the aqueous species Ti(C2H3O3)(OH)(H2O)4²⁺ (octahedral, singlet, ligand bound by 1 alcohol O, protonated at carboxyl O; ligand, in any protonation state: glycolate) was studied in ωB97M-V/SMD//B3LYP-D4 with no outer waters, where its Wiberg bond order from Ti to the ligand's alcohol O equals 1.19, its Wiberg bond order from Ti to hydroxide equals 1.17, its lowest Wiberg bond order from Ti to water equals 0.32 and its highest Wiberg bond order from Ti to water equals 0.45.